Simulation summary

According to HSE06@PBE, the (100) surface of GaAlAs2 (Pmn21) (4.0 Å film) has an electron affinity of 3.41 eV.
At the PBE level, BaSn (001) (Cmcm, no. 63) (thickness t = 9.4 Å) shows a surface energy of 0.51 J/m2.
At the PBE level, a neutral Al-on-Ta antisite in TiTa2NbAl12 (Pmmm) (32-atom cell) shows a mean outward shift of the defect site's first shell of neighbours of 0.022 Å and a largest shift of a host atom of 0.046 Å.
At the r2SCAN level, a slab model of the (100) surface of zinc oxide (ZnO) (roughly 11 angstroms thick) shows an ionization potential of 5.74 eV.